HSE06 on r2SCAN+rVV10 geometries predicts that a 5-layer stack of WS2 in AbA BcB CaC BcB CbC stacking (sites lettered from the bottom, anions in capitals) (remark: not checked against measurements) has an average electrostatic potential at the atoms of layer 2 relative to those of layer 1 (layers numbered from the bottom) of -41.7 mV, an average electrostatic potential at the atoms of layer 3 relative to those of layer 2 (layers numbered from the bottom) of -48.9 mV, an average electrostatic potential at the atoms of layer 4 relative to those of layer 3 (layers numbered from the bottom) of 48.3 mV and an average electrostatic potential at the atoms of layer 5 relative to those of layer 4 (layers numbered from the bottom) of -6.4 mV.
HSE06 on r2SCAN+rVV10 geometries predicts that a 4-layer stack of MoS2 in AbA CaC AcA CaC stacking (sites lettered from the bottom, anions in capitals) (remark: not checked against measurements) has an average electrostatic potential at the atoms of layer 2 relative to those of layer 1 (layers numbered from the bottom) of 56.5 mV, an average electrostatic potential at the atoms of layer 3 relative to those of layer 2 (layers numbered from the bottom) of -0.3 mV and an average electrostatic potential at the atoms of layer 4 relative to those of layer 3 (layers numbered from the bottom) of -6.4 mV.
LDA gives a 4-layer stack of WSe2 in AbA BcB CbC AcA stacking (sites lettered from the bottom, anions in capitals) (remark: not checked against measurements) an average electrostatic potential at the atoms of layer 2 relative to those of layer 1 (layers numbered from the bottom) of -50.5 mV, an average electrostatic potential at the atoms of layer 3 relative to those of layer 2 (layers numbered from the bottom) of 0.0 mV and an average electrostatic potential at the atoms of layer 4 relative to those of layer 3 (layers numbered from the bottom) of 50.5 mV.